## orthorhombic GeSe, Re substituting for Ge (ReGe)
DD-RSH-CAM results
remark: this charge state isn't settled
shortest Re–Se bond length, q = +1: 2.50 Å
distance of the Re atom from the lattice site, charge +1: 0.91 Å
shortest Re–Se bond length, q = 0: 2.51 Å
distance of the Re atom from the lattice site, charge 0: 1.00 Å
shortest Re–Ge bond length, q = -1: 2.49 Å
distance of the Re atom from the lattice site, charge -1: 0.99 Å